Calculated properties

## monoclinic ZrO2 (P21/c), Pd on Zr's site, net spin 0 μB at charge -2 and 1 μB at charge -3
HISS results
remark: the host also self-traps holes; such values missed their lab check
emission width at 0 K (hole capture at charge -3): 0.64 eV

## interstitial O near the interface of amorphous HfO2 on amorphous InGaZnO4, 0.8 Å into the amorphous InGaZnO4 from interface 2, bonded to 1 Hf + 1 In + 1 O at charge +1, bonded to 1 Ga + 2 Hf at charge -2
DFT-HSE06 results
remark: one site in one model; one charge is only metastable; the glass itself may hold the carrier; includes a wider rearrangement of the stack; the defect moves or rebonds away from this site; its depth differs with its charge; this method missed its lab check; includes rebonding
mass-weighted displacement ΔQ between the charge states (0/-1): 25.1 amu^½ Å

## the aqueous cleavage of the Si-O bond of Si(OH)3-OSi(OH)2F (a cluster model of SiO2) by H3PO4, 3 further explicit waters, etchant at 1 mol/L, an alternative to the lowest path found, associative path
r2SCAN-D4/SMD//B3LYP-D4 results
remark: this method missed its lab check
Gibbs energy barrier at 25 °C (largest rise from the reactants or any minimum reached first): 69.2 kJ/mol

## alpha-aluminium oxide, point defect Sc<sub>Al</sub>, net spin 0 μB at charge 0 and 1 μB at charge -1
HISS results
remark: this method missed its lab check
transition level above valence band (0/-1): 8.20 eV
transition level below conduction band (0/-1): 1.25 eV

## beta-Si3N4 (P63/m), C on Si's site next to Ti on Si's site, charge 0, atom: Ti with 4 N at 1.88 to 1.92 Å, part of the defect
PBEsol ΔSCF on r2SCAN geometries results
remark: such values missed their lab check, which had only other elements
core-level Ti 2p binding-energy shift (relative to Ti on Si's site at charge 0): -0.02 eV

## ZnEt2 adsorbed on GaN(0001), with H on three in four of the top Ga atoms, coverage 0.95 per nm², intact
r2SCAN+rVV10 results
remark: not checked against measurements; partly dissociated, with a bond stretched by over 18%; the slab has an unscreened polarization field; at best metastable, as a reacted form is lower in r2SCAN+rVV10; a bond of the surface opens
adsorption energy (negative if bound): -1.63 eV

## 3C-silicon carbide, point defect Ag<sub>Si</sub>, 3C polytype, charge +1, spin 1, about C3v symmetry, nucleus: Si with 4 C at 1.85 to 1.88 Å, 1.85 Å from the atom with the most spin, mean of 6 alike
PBEsol on HSE06 geometries results
remark: the isotropic part lacks core polarization
isotropic ²⁹Si hyperfine coupling a: 4.83 MHz
axial ²⁹Si hyperfine coupling b (A∥ = a + 2b): -0.42 MHz

## boron nitride (F-43m), point defect Mg<sub>B</sub>, charge +1, spin 1, about C3v symmetry, nucleus: Mg with 4 N at 1.82 to 1.85 Å, part of the defect, 1.85 Å from the atom with the most spin
DFT-HSE06 results
remark: probably depends on the cell's size; the isotropic part lacks core polarization
principal ²⁵Mg hyperfine value (smallest in size): 9.36 MHz
principal ²⁵Mg hyperfine value (middle in size): 9.36 MHz
principal ²⁵Mg hyperfine value (largest in size): 14.4 MHz

## SiCl<sub>2</sub>I* on ScSi(010) (Sc/Si termination, cell with c < a < b)
rev-vdW-DF2 results
shortest bond from adsorbate Cl to surface Sc: 2.59 Å
shortest bond from adsorbate Si to surface Sc: 2.74 Å
shortest bond from adsorbate I to surface Sc: 3.06 Å
longest Cl-Si bond length within the adsorbate: 2.28 Å
Si-I bond length within the adsorbate: 2.83 Å

## Pca2₁ ZrO<sub>2</sub> with 6.25% Eu on cation sites, compensated by vacancies on 1.56% of O sites, stress-free, one quasi-random Zr30Eu2O63 cell, lowest unconstrained path found for polarization reversal in 32 formula units
HSE06 on r2SCAN+rVV10 geometries results
remark: not checked against measurements
switching barrier: 14.3 meV per formula unit

## HfZrO4 (Pc), Ga on Hf's site next to N on O's site, polar orthorhombic phase, Hf and Zr in alternate (001) planes, charge -1, spin 1/2, on the O site with 2 Hf and 1 Zr at a mean 2.11 Å, about C1 symmetry, nucleus: Zr with 6 O at 2.02 to 2.31 Å and 1 N at 2.25 Å, 2.25 Å from the atom with the most spin
DFT-HSE06 results
remark: this charge is never the stable one; the isotropic part is numerically unsure by about 3 MHz; the isotropic part lacks core polarization
principal ⁹¹Zr hyperfine value (smallest in size): 8.67 MHz
principal ⁹¹Zr hyperfine value (middle in size): 10.5 MHz
principal ⁹¹Zr hyperfine value (largest in size): 11.2 MHz

## strontium-doped tetragonal ZrO<sub>2</sub> (P42/nmc), 3.12% of cation sites, with O vacancies on 1.56% (compensating) plus 3.12% (uncompensated) of O sites, stress-free, one quasi-random Zr31SrO61 cell
DFT-PBEsol results
remark: the same calculation in r2SCAN+rVV10 missed its lab check; the tetragonal cell is distorted, and is tetragonal only on average; the atoms moved further after the cell was relaxed, which leaves some stress
mean static permittivity (at fixed strain): 42.3
lowest principal static permittivity (at fixed strain): 23.8
middle principal static permittivity (at fixed strain): 38.5
highest principal static permittivity (at fixed strain): 64.5